Calculated properties

We ran r2SCAN on In2La6Ru (P-62m) and found that its formation energy is -0.41 eV/atom.
When CCo2Si2Sr2 (C2/m) is calculated with r2SCAN, the volume is 18.4 Å³/atom.
When InNi2Sr2 (Cmmm) is calculated with r2SCAN, the unscreened plasma energy of free electrons is 4.05 eV, the least unscreened plasma energy over polarisations is 3.96 eV, the lowest plasmon is 10.62 eV, the plasmonic quality −ε1/ε2 at 633 nm is 0.27, the sunlight absorbed by an opaque piece is 40 % and the daylight through a 10 nm film is 31 %.
When C34H28N4 (C2/m) is calculated with r²SCAN+rVV10, the formation energy is 0.02 eV/atom.
We ran r²SCAN+rVV10 on BaRuInP (P4/nmm) and found that its interband ε2 (0.5 eV) is 22, its interband ε2 (0.75 eV) is 32, its interband ε2 (1 eV) is 23, its interband ε2 (1.25 eV) is 18, its interband ε2 (1.5 eV) is 15 and its interband ε2 (2 eV) is 8.9.
When AgCl6Tl2V (C2/m) is calculated with r²SCAN+U+rVV10, the magnetic moment is 0.00 μB/atom.
We ran r²SCAN+rVV10 shifted to the HSE06 gap on ordered Mg0.5Zn0.5Te (Pmc21) and found that its refractive index at long wavelengths is 2.48, its electronic permittivity is 6.13, its refractive index at 589 nm is 2.67, its birefringence at long wavelengths is 0.020, its birefringence at 589 nm is 0.024 and its onset of direct absorption at 1 per μm is 2.67 eV.
When CrNpO6Ra2 (Fm-3m) is calculated with r²SCAN+U, the field gradient Vzz (Ra) is 1.32 ×10²¹ V/m², the field gradient's asymmetry (Ra) is 0.00, the field gradient Vzz (Cr) is 0.123 ×10²¹ V/m², the field gradient's asymmetry (Cr) is 0.00, the quadrupole coupling size (Cr) is 0.446 MHz and the highest NQR line (Cr) is 0.223 MHz.
We ran r²SCAN+rVV10 on C9H7NS2 (P21/c) and found that its energy above hull is 187 meV/atom, its cohesive energy is 5.07 eV/atom and its density is 1.52 g/cm³.
We ran r2SCAN on AgAu2CaZn4 (R-3m) and found that its density is 9.12 g/cm³.
When C18H16BrNO2 (P-1) is calculated with r²SCAN+rVV10, the electrons per atom (filled shells, N 2p) is 3.9, the band centre from the valence band top (filled shells, N 2p) is -7.19 eV, the electrons per atom (filled shells, Br 4p) is 5.0 and the band centre from the valence band top (filled shells, Br 4p) is -2.77 eV.
When C7H5CuN4S (P21/c) is calculated with r²SCAN+rVV10, the shear modulus is 6.5 GPa, the Young's modulus is 17.2 GPa, the Poisson ratio is 0.33, the density is 2.03 g/cm³, the hydrostatic bulk modulus is 16.1 GPa and the universal anisotropy index is 3.5.